DFT results

Calculations on a freestanding (101)-oriented tetragonal Hf0.5Zr0.5O2 (P42/nmc) thin film with a thickness of 6 cation layers (indexed on a 3.6 × 3.6 × 5.2 Å cell, Hf and Zr in alternate planes, bare, doped with 1 Mg for Hf and 1 O vacancy per 45 Å² cell, dopants in the second cation layer) with one-shot HSE06 on r2SCAN+rVV10 orbitals and geometries (remark: the same calculation in r2SCAN+rVV10 missed its lab check; the doped film is only metastable; includes the doped film's leaving its phase with the dopants in the middle) yield a segregation energy relative to the film centre, negative if favourable of 0.038 eV per Mg.